Crystal, Space group, System, Theory, Result
lanthanum oxychloride, P4/nmm, temperature: 300, "Boltzmann equation in PET-MAD, on a structure that the potential relaxed and DFT didn't", "coherence fraction κC/κL at 300 K (MLIP, BTE) 2 %; four-phonon scattering rate normalized to the total rate for heat-carrying phonons at 300 K (BTE with MLP force constants) 8 %; MFP below which phonons contribute 50% of κ_lat at 300 K (ML potential, BTE) 16.6 nm"
Mo2BC, Cmcm, compare: mixture, PBE, DFT-PBE atomic volume 10.42 Å3/atom; GGA-PBE formation energy E_form -0.269 eV/atom
Na2CdGeS4, I-4, -, r²SCAN+rVV10, magnetic moment 0.00 Bohr magnetons per atom
ZrPt₃, I4/mmm, -, r2SCAN, calculated VBM–CBM gap 0.00 eV
CaZnTi2O6, P42/nmc, -, "r²SCAN with independent particles and HSE06's gap, at 589 nm", refractive-index anisotropy Δn at 589 nm (when below the direct energy gap) 0.019; refractive index at 589 nm (for photon energies below the direct gap) 2.39
Hg₂ZrF₈, I-42m, -, "self-consistent phonons (a learned potential corrected by r²SCAN, on DFT's structure as the potential relaxed it when warm)", "lowest static phonon frequency among unit-cell-doubling modes at 300 K from SCPH using an r²SCAN-corrected interatomic potential -28 1/cm; static-limit frequency of the softest q = 0 optical phonon at 300 K from SCPH with a machine-learned force field corrected to r²SCAN 3 1/cm; static ω_min in the supercell (SCPH, r2SCAN-corrected ML potential, T = 300 K) -28 1/cm; anharmonicity measure σ at 300 K from SCPH with an r2SCAN-corrected potential 0.39"
Sb₂Se₂S, P2₁/m, -, PBEsol, E_form -0.26 eV/atom
Mg2PdPt, I4/mmm, -, r2SCAN, cell volume per atom 15.5 Å3/atom
BaAl4, I4/mmm, -, r2SCAN, "phonon-limited resistivity at 300 K along the most conductive direction (r2SCAN) 18.42 μΩ cm; resistivity anisotropy ρ_max/ρ_min (r2SCAN) 3.61; phonon-limited resistivity at 77 K from the Ziman formula (r2SCAN) 3.85 μΩ cm; phonon-limited temperature coefficient of resistivity α (r2SCAN, 300 K) 0.37 % per K; Drude relaxation time at 300 K 13.0 fs; ħω_p (r²SCAN) 3.93 eV"
CsSb₂F₇, C2, -, "r²SCAN, at 0 K, by one route", Ps 22.3 μC cm⁻²
Zr₂TaCN₂, P-3m1, -, r2SCAN, magnetic moment 0.00 Bohr magnetons per atom
rubidium niobate, R3m, -, DD-r²SCANH with spin-orbit coupling, offset of the lowest direct gap above the band gap computed with DD-r²SCANH 0.80 eV
Cs₂SnP₂, C2/c, -, DD-r²SCANH with spin-orbit coupling, offset of the lowest direct gap above the band gap computed with DD-r²SCANH 0.33 eV
Rh₂Sn, Pnma, -, r2SCAN, E_form -0.37 eV/atom
Ni₂FeGe, P4/mmm, -, r2SCAN, magnetic moment 0.00 Bohr magnetons per atom
ScGa3O6, R3, -, "r²SCAN, averaged at 300 K", avg. mh* 3.25 m_e